DFT results

PBEsol run on tetragonal BaCaSr4In2O2 (I4/mmm, No. 139), strained +3.38% in shear between [001] and [100] finished: density of states within about 0.2 eV of the Fermi level = 0.802 states/eV per atom, energy relative to the unstrained cell = 3.321 meV/atom, shear stress = 1.153 GPa
r2SCAN+SOC run on rhombohedral ordered InP0.25Sb0.75 (R3m, No. 160), (0001) plane strained biaxially by -4.5% finished: density of states within about 0.2 eV of the Fermi level = 0.025 states/eV per atom, energy relative to the unstrained cell = 44.09 meV/atom, mean in-plane stress, positive in tension = -5.074 GPa
HSE06 run on monoclinic AuGeTe4 (C2/m, No. 12), (010) plane strained biaxially by +2.4% finished: density of states within about 0.2 eV of the Fermi level = 0.355 states/eV per atom, mean in-plane stress, positive in tension = 0.947 GPa
LDA run on rhombohedral Zr2VFe3 (R-3m, No. 166), pressure: 8 GPa (remark: doubtful: the result may owe much to the strain of another method's geometry) finished: density of states within about 0.2 eV of the Fermi level = 1.140 states/eV per atom, spin polarisation near the Fermi level = -16.64 %, largest spin moment on one atom = 1.132 μB
vdW-DF-cx run on cubic TiIrHgAl (F-43m, No. 216) finished: density of states within about 0.2 eV of the Fermi level = 0.493 states/eV per atom, mean Fermi velocity = 2.497 10⁵ m/s
HSE06 run on AgCu (Pm-3m), on the lattice of PdCu finished: density of states within about 0.2 eV of the Fermi level = 0.230 states/eV per atom, mean Fermi velocity = 15.46 10⁵ m/s
HSE06 run on tetragonal CaCuO2 (P4/mmm, No. 123) finished: density of states within about 0.2 eV of the Fermi level = 0.139 states/eV per atom
PBEsol run on ScCoSi (P4/nmm), on the lattice of LuCoSi finished: density of states within about 0.2 eV of the Fermi level = 0.712 states/eV per atom
r2SCAN run on NbPt (Pmma), +3.6% shear strain between [010] and [001] finished: density of states within about 0.2 eV of the Fermi level = 0.843 states/eV per atom, mean Fermi velocity = 4.111 10⁵ m/s, energy relative to the unstrained cell = 4.483 meV/atom, shear stress = 2.388 GPa
HSE06 run on Zr2As (I4/mmm), at 4 GPa finished: density of states within about 0.2 eV of the Fermi level = 0.477 states/eV per atom
HSE12s run on orthorhombic MnPt2 (Immm, No. 71) (remark: not the ground state) finished: density of states within about 0.2 eV of the Fermi level = 0.430 states/eV per atom, spin polarisation near the Fermi level = -25.40 %, largest spin moment on one atom = 4.511 μB
MS0 run on cubic KSrMg4 (F-43m, No. 216) (remark: doubtful) finished: density of states within about 0.2 eV of the Fermi level = 0.735 states/eV per atom
LDA run on Hf2GeN (P63/mmc) finished: density of states within about 0.2 eV of the Fermi level = 0.366 states/eV per atom
MS-PBEl run on hexagonal Ba2PdAuP2 (P-6m2, No. 187), pressure: 2 GPa (remark: doubtful: the average over energy may be far from the value at the Fermi level itself, and can even change the other way) finished: density of states within about 0.2 eV of the Fermi level = 0.187 states/eV per atom
TASK run on Ti2VSi3 (Amm2), +1.6% biaxial strain in the (100) plane finished: density of states within about 0.2 eV of the Fermi level = 0.546 states/eV per atom
rVV10 run on HfMoS3Te (P3m1) finished: density of states within about 0.2 eV of the Fermi level = 0.234 states/eV per atom, shear modulus (Hill average) = 23.26 GPa, Young's modulus (Hill average) = 58.26 GPa, elastic constant C11 = 118.3 GPa, elastic constant C12 = 19.72 GPa, elastic constant C13 = 14.95 GPa
r2SCAN run on tetragonal La2AgAl7 (P4mm, No. 99) (remark: doubtful: the average over energy may be far from the value at the Fermi level itself, and can even change the other way) finished: density of states within about 0.2 eV of the Fermi level = 0.344 states/eV per atom
r2SCAN+SOC run on rhombohedral Ta2W3Nb2 (R-3m, No. 166) finished: density of states within about 0.2 eV of the Fermi level = 0.864 states/eV per atom
HISS run on rhombohedral BaScSe2 (R-3m, No. 166) finished: density of states within about 0.2 eV of the Fermi level = 0.402 states/eV per atom, mean Fermi velocity = 5.841 10⁵ m/s
PBEsol run on hexagonal Sc2S (P63mc, No. 186) finished: density of states within about 0.2 eV of the Fermi level = 0.884 states/eV per atom, Drude plasma energy (mean over directions) = 2.118 eV, Drude plasma energy (in the basal plane) = 2.078 eV, Drude plasma energy (along c) = 2.196 eV, resistivity times mean free path, ρλ (mean over directions) = 23.63 10⁻¹⁶ Ω m², resistivity times mean free path, ρλ (in the basal plane) = 25.00 10⁻¹⁶ Ω m²
AM05 run on orthorhombic FeCo (Amm2, No. 38) finished: density of states within about 0.2 eV of the Fermi level = 1.689 states/eV per atom
r2SCAN run on tetragonal Zr4NiSn (I422, No. 97) finished: density of states within about 0.2 eV of the Fermi level = 1.141 states/eV per atom, Drude plasma energy (mean over directions) = 2.533 eV, Drude plasma energy (in the basal plane) = 2.108 eV, Drude plasma energy (along c) = 3.219 eV, resistivity times mean free path, ρλ (mean over directions) = 16.62 10⁻¹⁶ Ω m², resistivity times mean free path, ρλ (in the basal plane) = 20.21 10⁻¹⁶ Ω m²
r2SCAN run on cubic CaZnAgIn (F-43m, No. 216) finished: density of states within about 0.2 eV of the Fermi level = 0.304 states/eV per atom, mean Fermi velocity = 9.361 10⁵ m/s
r2SCAN+SOC run on YRhPtPd (Pmmm), on the lattice of ScRhPtPd finished: density of states within about 0.2 eV of the Fermi level = 0.911 states/eV per atom, mean Fermi velocity = 3.776 10⁵ m/s
PBEsol run on orthorhombic Hf2AlSi2 (Immm, No. 71), (010) plane strained biaxially by -0.8% finished: density of states within about 0.2 eV of the Fermi level = 0.394 states/eV per atom, energy relative to the unstrained cell = 1.806 meV/atom, mean in-plane stress, positive in tension = -2.153 GPa
HSE12s+SOC run on hexagonal Hf2SiO (P63/mmc, No. 194) finished: density of states within about 0.2 eV of the Fermi level = 0.255 states/eV per atom
r2SCAN+SOC run on rhombohedral Nb2V3Al (R-3m, No. 166) finished: density of states within about 0.2 eV of the Fermi level = 1.001 states/eV per atom
r2SCAN run on tetragonal MgMoAu2 (P4/mmm, No. 123), same cell size and shape as MgMoIr2 finished: density of states within about 0.2 eV of the Fermi level = 0.401 states/eV per atom, mean Fermi velocity = 5.844 10⁵ m/s
LDA run on FeRhSi2 (P4/mmm) finished: density of states within about 0.2 eV of the Fermi level = 0.708 states/eV per atom, mean Fermi velocity = 3.027 10⁵ m/s, spin polarisation near the Fermi level = 58.19 %, largest spin moment on one atom = 0.721 μB
r2SCAN+rVV10 run on rhombohedral Ba3PtAu2P3 (R32, No. 155) finished: density of states within about 0.2 eV of the Fermi level = 0.163 states/eV per atom
PBEsol run on trigonal Cr2MoVN4 (P3m1, No. 156) finished: density of states within about 0.2 eV of the Fermi level = 0.542 states/eV per atom
r2SCAN run on Co2ZnSn (Fm-3m), +0.8% biaxial strain in the (110) plane finished: density of states within about 0.2 eV of the Fermi level = 0.524 states/eV per atom, mean Fermi velocity = 5.521 10⁵ m/s, spin polarisation near the Fermi level = -4.76 %, largest spin moment on one atom = 0.756 μB, energy relative to the unstrained cell = 1.587 meV/atom, mean in-plane stress, positive in tension = 2.236 GPa